r2SCAN run on diffusion of the B interstitial or interstitialcy along the Σ5 (310)[001] symmetric tilt grain boundary in diamond-cubic Si, Q = 0 (remark: not checked against measurements) finished: ΔE_m ([001]) = 0.77 eV, ΔE_m ([1-30]) = 0.92 eV
r2SCAN run on diffusion of the interstitial H along the (101) twin boundary in C54 TiSi2, with a the shortest axis and c the longest (remark: not checked against measurements) finished: ΔE_m ([010]) = 0.45 eV, ΔE_m ([-101]) = 0.44 eV, lowest activation energy for migration along the boundary minus that in the bulk = 0.05 eV, migration barrier in the easiest direction minus the bulk's, plus the segregation energy = 0.12 eV
PBEsol on r²SCAN geometries run on HfC (Fm-3m), vacancy-assisted Ag migration, substitutional on the Hf site, paired with V_Hf (remark: not checked against measurements; an upper bound; a lower path may be missing; activation energies built on it missed their lab check) finished: migration barrier in all three dimensions = 6.92 eV, highest transition-state energy among the impurity hops, referenced to the ground-state impurity–vacancy complex = 3.78 eV
PBEsol run on face-centered cubic Ag, Vac_Ag-mediated In_Ag diffusion, path: the lowest for long-range travel finished: E_m = 0.74 eV
PBEsol on r²SCAN geometries run on Ni3Si (Pm-3m), migration of the Na interstitial (remark: not checked against measurements) finished: migration barrier in all three dimensions = 1.64 eV, highest saddle-point energy along the Na diffusion path relative to bulk Na = 7.91 eV
PBEsol on r²SCAN geometries run on ZrB2 (P6/mmm), vacancy-assisted Cd migration, substitutional on the Zr site, paired with V_Zr (remark: not checked against measurements; activation energies built on it missed their lab check) finished: migration barrier within the (001) plane = 5.16 eV, upper bound on the migration barrier for three-dimensional diffusion = 8.69 eV, highest transition-state energy among the impurity hops, referenced to the ground-state impurity–vacancy complex = 0.86 eV
optB86b-vdW on r²SCAN geometries run on IrAl (Pm-3m), vacancy-assisted K migration, substitutional on the Al site, paired with V_Al (remark: not checked against measurements; an upper bound; activation energies built on it missed their lab check) finished: migration barrier in all three dimensions = 2.04 eV, highest transition-state energy among the impurity hops, referenced to the ground-state impurity–vacancy complex = 1.22 eV
r2SCAN run on Ti2AlC (P63/mmc), vacancy-assisted Sb migration, substitutional on the Al site, paired with V_Al (remark: not checked against measurements; activation energies built on it missed their lab check) finished: migration barrier within the (001) plane = 0.93 eV, highest transition-state energy among the impurity hops, referenced to the ground-state impurity–vacancy complex = 0.75 eV
RPBE run on diffusion of the interstitial F in bulk CsCl-type RhAl (remark: not checked against measurements) finished: migration energy barrier = 0.54 eV
r2SCAN run on diffusion of the interstitial N along the Σ3 (112)[1-10] symmetric tilt grain boundary in L12 Al3Sc (remark: not checked against measurements) finished: ΔE_m ([1-10]) = 1.29 eV, ΔE_m ([11-1]) = 1.71 eV, lowest activation energy for migration along the boundary minus that in the bulk = 0.23 eV, migration barrier in the easiest direction minus the bulk's, plus the segregation energy = -0.75 eV
PBEsol run on diffusion of the interstitial N along the coincidence interface of Al3Sc(111) with Si-terminated 3C-SiC(111), periodic interface cell with 4:13 surface cells, 13.9° between the lattices, SiC strain 4.1% × 4.1% (remark: the same calculation in r2SCAN missed its lab check; an idealized interface) finished: ΔE_m ([10-1]) = 2.10 eV, ΔE_m ([-12-1]) = 2.10 eV, lowest activation energy for migration along the boundary minus that in the bulk = 1.00 eV, migration barrier in the easiest direction minus the bulk's, plus the segregation energy = -0.44 eV
RPBE run on diffusion of the interstitial H along the coincidence interface of IrAl(110) with O-terminated α-quartz SiO2(0001), periodic interface cell with 10:6 surface cells, 0° between the lattices, SiO2 strain 1.4% × -0.6% (remark: the same calculation in r2SCAN missed its lab check; an idealized interface) finished: ΔE_m ([001]) = 1.24 eV, ΔE_m ([1-10]) = 0.84 eV, lowest activation energy for migration along the boundary minus that in the bulk = 0.29 eV, migration barrier in the easiest direction minus the bulk's, plus the segregation energy = -2.08 eV
r2SCAN run on periclase (MgO), migration of the Pd interstitial, path: the lowest for long-range travel, charge +2 (remark: a doubtful electronic state; not checked against measurements) finished: E_m = 0.90 eV, pressure derivative of the migration barrier, dE_m/dP = -1.4 Å³, strain derivative of the migration barrier for biaxial strain in the (001) plane (tensile positive), minimum over orientations = -37 meV/%, strain derivative of the migration barrier for biaxial strain in the (001) plane (tensile positive), maximum over orientations = 48 meV/%, lower limit over orientations of the slope of hopping barrier versus tensile strain, uniaxial loading along [110] = -30 meV/%, maximum strain derivative of the migration barrier over orientations, uniaxial stress along [110] (tensile strain positive) = 27 meV/%
PBEsol run on zinc-blende GaAs (F-43m), Zn migration by the vacancy mechanism, path: the lowest for long-range travel, on Ga's site, paired with a vacancy of Ga, charge -4 (remark: the pair may not be bound) finished: E_m = 1.80 eV
RPBE run on diffusion of the N self-interstitial along the Σ13 (31-40) twin boundary in WC-type TaN (remark: not checked against measurements) finished: ΔE_m ([0001]) = 1.70 eV, ΔE_m ([5-720]) = 6.48 eV, lowest activation energy for migration along the boundary minus that in the bulk = -0.72 eV, migration barrier in the easiest direction minus the bulk's, plus the segregation energy = -5.36 eV
RPBE run on diffusion of the interstitial C along the coincidence interface of tetragonal WSi2(110) with Ta-terminated WC-type TaN(0001), matched at 4:9 surface cells, rotated by 0.2°, TaN strained by 3.1% and 2.3% (remark: the same calculation in r2SCAN missed its lab check; an idealized interface) finished: ΔE_m ([-111]) = 1.97 eV, in-plane migration barrier perpendicular to [-111] = 2.11 eV, lowest activation energy for migration along the boundary minus that in the bulk = 1.17 eV, migration barrier in the easiest direction minus the bulk's, plus the segregation energy = -2.86 eV
RPBE on r²SCAN geometries run on NbB2 (P6/mmm), vacancy-assisted vanadium migration, substitutional on the Nb site, paired with V_Nb (remark: not checked against measurements; activation energies built on it missed their lab check) finished: migration barrier within the (001) plane = 5.41 eV, upper bound on the migration barrier for three-dimensional diffusion = 7.93 eV, highest transition-state energy among the impurity hops, referenced to the ground-state impurity–vacancy complex = 4.06 eV
PBEsol on r²SCAN geometries run on NiSi2 (Fm-3m), migration of the In interstitial (remark: not checked against measurements) finished: migration barrier in all three dimensions = 2.08 eV, highest saddle-point energy along the In diffusion path relative to bulk In = 6.80 eV
optB86b-vdW on r²SCAN geometries run on PtAl2 (Fm-3m), vacancy-assisted Zn migration, substitutional on the Al site, paired with V_Al (remark: not checked against measurements; activation energies built on it missed their lab check) finished: migration barrier in all three dimensions = 0.90 eV, highest transition-state energy among the impurity hops, referenced to the ground-state impurity–vacancy complex = 0.62 eV
RPBE on r²SCAN geometries run on ScAl (Pm-3m), vacancy-assisted Ge migration, begun from Ge on an Sc site and an Sc vacancy, lowest pair configuration with Ge relocated to an Al site (remark: not checked against measurements; an upper bound; activation energies built on it missed their lab check) finished: migration barrier in all three dimensions = 1.18 eV, highest transition-state energy among the impurity hops, referenced to the ground-state impurity–vacancy complex = 0.89 eV
RPBE on r²SCAN geometries run on Mo3Si (Pm-3n), vacancy-assisted Sn migration, substitutional on the Mo site, paired with V_Mo (remark: not checked against measurements; an upper bound; activation energies built on it missed their lab check) finished: migration barrier E_m (∥ [010]) = 3.24 eV, upper bound on the migration barrier for three-dimensional diffusion = 3.49 eV, highest transition-state energy among the impurity hops, referenced to the ground-state impurity–vacancy complex = 1.84 eV
RPBE on r²SCAN geometries run on MoP (P-6m2), vacancy-assisted Sn migration, substitutional on the P site, paired with V_P (remark: not checked against measurements; activation energies built on it missed their lab check) finished: migration barrier within the (001) plane = 2.06 eV, upper bound on the migration barrier for three-dimensional diffusion = 3.68 eV, highest transition-state energy among the impurity hops, referenced to the ground-state impurity–vacancy complex = 2.06 eV
PBEsol on r²SCAN geometries run on RuTi (Pm-3m), vacancy-assisted Sc migration, begun from Sc on an Ru site and an Ru vacancy, lowest pair configuration with Sc relocated to an Ti site (remark: not checked against measurements; a structure wasn't relaxed in its final electronic state; an upper bound; activation energies built on it missed their lab check) finished: migration barrier in all three dimensions = 4.36 eV, highest transition-state energy among the impurity hops, referenced to the ground-state impurity–vacancy complex = 2.64 eV
optB86b-vdW on r²SCAN geometries run on VN (P-6m2), vacancy-assisted Ca migration, on the V sublattice, in a pair with one V vacancy (remark: not checked against measurements; a structure wasn't relaxed in its final electronic state; activation energies built on it missed their lab check) finished: migration barrier within the (001) plane = 2.61 eV, upper bound on the migration barrier for three-dimensional diffusion = 2.87 eV, highest transition-state energy among the impurity hops, referenced to the ground-state impurity–vacancy complex = 0.60 eV